Calculated properties

compound & case & theory & remark & energy at the top of the minimum-energy path relative to the unreacted neutral dangling bond and isolated HF [eV] \\
\hline
dangling bond on a Ga atom back-bonded to two As and one O, near the interface between Al2O3 and GaAs(001) terminated by Ga & 0.5 Å into the GaAs from interface 2, the lower cation-terminated (001) face of GaAs against Al2O3, total charge 0, reaction: Ga• + HF → Ga-F + H & RPBE & one path at one site in one model; the released atom ends up bonded, not free; the top is that of the reactants' approach, before the bond breaks; not checked against measurements & 0.73 \\